Simulation summary

Calculations on a manganese dopant on a germanium site in rutile germanium dioxide (space group P4₂/mnm) (charge -1, spin 2, about D2h symmetry, nucleus: Mn with 6 O at 1.92 to 2.04 Å, part of the defect and with the most spin) with HSE06 (remark: transition-metal guests' couplings missed their lab check; the orbital term is left out, and may be large) yield a ⁵⁵Mn isotropic hyperfine coupling constant of -134 MHz and an axial hyperfine constant b(⁵⁵Mn) (A∥ = A_iso + 2b) of 34.3 MHz.
Calculations on Mn on Ga's site next to interstitial Be in wurtzite GaN (space group P63mc) (charge +1, spin 5/2, about Cs symmetry, nucleus: Mn with 4 N at 1.97 to 2.18 Å and 1 Be at 2.28 Å, part of the defect and with the most spin) with PBEsol on HSE06 geometries (remark: transition-metal guests' couplings missed their lab check; the orbital term is left out, and may be large) yield a ⁵⁵Mn isotropic hyperfine coupling constant of -26.8 MHz and an axial hyperfine constant b(⁵⁵Mn) (A∥ = A_iso + 2b) of -0.72 MHz.
Calculations on a manganese dopant on an aluminum site in wurtzite aluminum nitride (space group P6₃mc) (charge +1, spin 3/2, about Cs symmetry, nucleus: Mn with 4 N at 1.87 to 1.90 Å, part of the defect and with the most spin) with HSE06 (remark: transition-metal guests' couplings missed their lab check; the orbital term is left out, and may be large) yield a ⁵⁵Mn isotropic hyperfine coupling constant of -89.1 MHz and an axial hyperfine constant b(⁵⁵Mn) (A∥ = A_iso + 2b) of -25.7 MHz.